Simulation summary

According to r²SCAN, monoclinic Ga<sub>2</sub>O<sub>3</sub> (threefold-coordinated O site with two tetrahedral Ga neighbors) has a shortest O–Ga distance around O (×2) of 1.84 Å, a harmonic oxygen–gallium stretch constant for the 2 closest gallium atoms of 13.1 eV/Å², a separation between oxygen and its 3rd closest neighbouring gallium atom of 1.94 Å and an O–Ga bond-stretching force constant k (3rd closest Ga atom) of 6.0 eV/Å².

According to PBEsol, O<sub>As</sub> in cubic GaAs (relaxed off-site O configuration, -1 charge state) (remark: from a small supercell, whose images affect the defect strongly) has a d(O–Ga) for the 2 closest Ga neighboring O or its starting site of 1.96 Å, a 3rd shortest O–Ga distance, counting neighbors of O and of its unrelaxed position of 2.04 Å and a 4th shortest O···Ga contact distance among Ga atoms adjacent to O or to its initial position of 3.11 Å.